a-InGaZnO4 surface, OH coverage 6.9 nm⁻², etch step *Zn + *OH + HBr(g) → *Zn-Br + H2O(g) (HBr turning OH into H2O, with its Br going to Zn), periodic surface cell, 1.16 nm² in area
functional: ωB97M-V//r2SCAN+rVV10
remark: not checked against measurements; one patch of a glass that a learned potential made; the surface is metastable, as it has a lower form
E_rxn, isolated reactants to isolated products: -0.99 eV
reaction energy to the adsorbed products, referenced to the separated reactants, excluding desorption: -1.23 eV
E_des(product): 0.24 eV

MoI* dissociation into Mo* and I* on the Si-terminated (10-11) surface of hexagonal MoSi2
functional: optB88-vdW//rev-vdW-DF2
remark: this method puts whole depositions too far uphill; the surface itself rearranges
surface reaction energy ΔE, each adsorbate in its own cell: 0.62 eV

the reaction cyclo[C(CHCH)CHCHCHCH]* + O* → cyclo[C(CHC)CHCHCHCH]* + OH* on Ir(111)
functional: optB88-vdW//rev-vdW-DF2
remark: not checked against measurements
surface reaction energy ΔE, each adsorbate in its own cell: 0.35 eV

the reaction CC(O)CO* → CC(C)O* + O* on Mo(111)
functional: optB88-vdW//rev-vdW-DF2
remark: not checked against measurements
surface reaction energy ΔE, each adsorbate in its own cell: -0.85 eV

amorphous Al2O3 with 7.2 OH per nm², reaction Ru(tmm)(CO)3 → Ru(tmm)(CO)2* + CO (Ru(tmm)(CO)3 = tricarbonyl(trimethylenemethane)ruthenium) at a full inhibitor layer of acetic acid (bound by AcOH + OH* → C2H3O2* + H2O; 5.4 per nm²), 1.11 nm² cell
functional: r2SCAN+rVV10
remark: not checked against measurements; a surface atom is drawn up, over an unknown barrier; one patch of a glass that a learned potential made; the reference layer relaxed to a lower form; the slab has a lower form
ΔE, separated reactants → adsorbed products: 1.79 eV
ΔE, separated reactants → separated products: 1.96 eV

amorphous HfO2 with 6.7 OH per nm², reaction [C4H9S]* + HfI4 → I* + [C4H9S]HfI3 at a full inhibitor layer of butanethiol (bound by BuSH + OH* → C4H9S* + H2O; 3.3 per nm²), 1.19 nm² cell
functional: ωB97M-V//r2SCAN+rVV10
remark: not checked against measurements; in the adsorbed product the ligand only bridges to the surface; one patch of a glass that a learned potential made
ΔE, separated reactants → adsorbed products: -1.25 eV

amorphous TiO2 surface bearing 4.1 OH groups per nm², reaction Mo(MeCp)(CO)2(NO) → Mo(MeCp)(CO)(NO)* + CO (Mo(MeCp)(CO)2(NO) = dicarbonyl(methylcyclopentadienyl)(nitrosyl)molybdenum), 1.46 nm² of surface per supercell
functional: optB88-vdW//r2SCAN+rVV10
remark: not checked against measurements; one patch of a glass that a learned potential made
ΔE, separated reactants → adsorbed products: 0.18 eV
ΔE, separated reactants → separated products: 0.34 eV
ΔE_r for non-interacting reactants going to non-interacting products, with the surface annealed: 0.18 eV
energy of desorption of the volatile product: 0.15 eV

hydrogenated amorphous silicon, with 10% H (modelled as H12Si108), reaction Si-H + H2 → Si-H + H2 of one molecule with one Si-H bond, lowest found in a search over such bonds
functional: PBE0-D3(BJ) on r2SCAN+rVV10 geometries
remark: the same calculation in r2SCAN+rVV10 missed its lab check on reaction energies; a learned potential made the glass; some cells of the glass have a lower form; an exchange, so it measures only a rearrangement of the glass
net reaction energy (zero at infinitely separated molecule and glass, byproduct evolved as free gas, exothermic negative): 0.00 eV

bare C54-TiSi2(001), reaction aniline → NHPh* + H* (by N-H scission, with further changes of bonds), 1.57 nm² cell
functional: r2SCAN+rVV10
remark: not checked against measurements; other bonds change too; the slab has a lower form
ΔE, separated reactants → adsorbed products: -1.74 eV

the reaction cyclo[C(C)CCHCHCH]* → CCHCHCHCC* on Al/Ni-terminated NiAl(110)
functional: optB88-vdW//rev-vdW-DF2
remark: not checked against measurements
surface reaction energy ΔE, each adsorbate in its own cell: 0.10 eV

amorphous MgAl2O4, reaction Al-O + H2O → Al-OH + H-O of one molecule with one Al-O bond, at one 1.84 Å bond picked for a low transition state, with the attacked Al bonded to 5 O, and the leaving O to 2 Al and 1 Mg at angles of 94° and 141° to the bond
functional: r2SCAN+rVV10
remark: this method missed its lab check on reaction energies; a learned potential made the glass; other bonds change too; the search is unsure in glasses with a metal
energy change on reaction, starting from the free gas and the gas-free glass (negative when favoured): -0.72 eV

the reaction RuCp(CO)* → Ru(CO)* + (Cp)* on Ru(10-15)
functional: rev-vdW-DF2
remark: this method puts whole depositions too far uphill
surface reaction energy ΔE, each adsorbate in its own cell: 0.17 eV

a-MoO3 surface (4.1 OH nm⁻²) representing the native oxide of molybdenum, reaction Si(nPr)(OMe)3 → Si(nPr)(OMe)2* + OMe* (Si(nPr)(OMe)3 = trimethoxy(propyl)silane), 1.46 nm² of surface per supercell
functional: rev-vdW-DF2//r2SCAN+rVV10
remark: not checked against measurements; one patch of a glass that a learned potential made
ΔE, separated reactants → adsorbed products: -1.25 eV

the reaction SiHCl* → SiH* + Cl* on Si-terminated PtSi(011) (axes b < a < c)
functional: r2SCAN+rVV10//rev-vdW-DF2
remark: not checked against measurements
surface reaction energy ΔE, each adsorbate in its own cell: -0.53 eV

amorphous hydrogenated silicon carbide (a-SiC:H) containing 42 at.% hydrogen (Si40C44H60 model), reaction Si-CH3 + H2O → Si-OH + CH4 of one molecule with one Si-CH3 bond, lowest obtained in a survey of bonds of the same type
functional: PBE0-D3(BJ) on r2SCAN+rVV10 geometries
remark: the same calculation in r2SCAN+rVV10 missed its lab check on reaction energies; the glass is a bond-switching model
net reaction energy (zero at infinitely separated molecule and glass, byproduct evolved as free gas, exothermic negative): -1.19 eV

reaction cyclo[CCCHCHCH]* → CCHCHCHC* on Si-terminated ZrSi2(021) (axes c < a < b)
functional: optB88-vdW//rev-vdW-DF2
remark: not checked against measurements
surface reaction energy ΔE, each adsorbate in its own cell: 0.78 eV

RuF2(a) + H(a) → RuF(a) + HF(a) on RuAl(100) (Al-terminated)
functional: RPBE//rev-vdW-DF2
remark: this method puts whole depositions too far uphill
surface reaction energy ΔE, each adsorbate in its own cell: 1.19 eV

clean Pt(111), reaction Ru(PhEt)(Et-chd) → C16H21Ru* + H* (by C-H scission; Ru(PhEt)(Et-chd) = (1-ethyl-1,4-cyclohexadiene)(ethylbenzene)ruthenium), 1.07 nm² of surface per supercell
functional: r2SCAN+rVV10
remark: not checked against measurements; its electronic state is in doubt
annealed-surface reaction energy, separated reactants to adsorbed products: -3.60 eV

amorphous SiO2 with 4.1 OH groups per square nanometer, reaction O-H* + O-ZnMe* → (O)2Zn* + CH4 (later ligand exchange; following O-H* + ZnMe2 → O-ZnMe* + CH4; the grafted Zn is bonded to one O of the surface), slab model with a 1.45 nm² lateral cell
functional: RPBE//r2SCAN+rVV10
remark: not checked against measurements; one patch of a glass that a learned potential made
E_rxn to the isolated products, best site sampled: -0.01 eV

the reaction AlH(N(CH3)2)* → Al(N(CH3)2)* + H* on W(110)
functional: RPBE//rev-vdW-DF2
remark: this method puts whole depositions too far uphill
surface reaction energy ΔE, each adsorbate in its own cell: -0.22 eV

bare NiSi(010), in the setting Pnma, whose b is the shortest axis, reaction MoOCl4 → MoOCl3* + Cl*, 1.13 nm² cell
functional: rev-vdW-DF2//r2SCAN+rVV10
remark: not checked against measurements; a structure isn't fully relaxed; the slab has a lower form
annealed-surface reaction energy, separated reactants to adsorbed products: -4.08 eV

bare Si(001)-(2×1) surface, biaxial strain +3.0%, reaction Ge (second layer) + Si (top layer) → Ge (top layer) + Si (second layer) (direct exchange between the top two layers; the two bonded atoms swap places directly, with no adatom or vacancy to help), slab model with a 2.51 nm² lateral cell
functional: HSE06-D3(BJ)//r2SCAN+rVV10
remark: not checked against measurements; a bare dimer is flat rather than buckled in some state; on this stretched face a flat dimer may be lower; other bonds change too
reaction energy (negative = exothermic): -0.27 eV

stepped 4H-SiC(0001) surface with bilayer steps, H-terminated except at the reaction site, reaction Cl* + H* → HCl(g) (recombinative desorption) at an atom of a step's edge and the lower terrace's nearest (C-Cl and Si-H), slab model with a 2.62 nm² lateral cell
functional: HSE06-D3(BJ)//r2SCAN+rVV10
remark: not checked against measurements
ΔE to the non-interacting products (reaction energy): 2.71 eV
ΔE_rxn (adsorbed products, before desorption): 2.48 eV
energy required to desorb the gaseous product: 0.23 eV

the reaction CCCHCC* → CHCC* + C2* on Sc/Si-terminated ScSi(010) (axes c < a < b)
functional: RPBE//rev-vdW-DF2
remark: not checked against measurements; the program warned about an electronic state
surface reaction energy ΔE, each adsorbate in its own cell: -0.07 eV